- hafnium zirconate (space group Pc, no. 7), W-Y pair (W_Hf–Y_Hf), polar orthorhombic phase, Hf and Zr in alternate (001) planes, charge -1, spin 1, about C1 symmetry, nucleus: W with 7 O at 2.03 to 2.29 Å, part of the defect and with the most spin: DD-PBE0 on HSE06 geometries (remark: transition-metal guests' couplings missed their lab check; the orbital term is left out, and may be large; the isotropic part lacks core polarization) axial hyperfine parameter b for ¹⁸³W (with A∥ = a + 2b) 9.40 MHz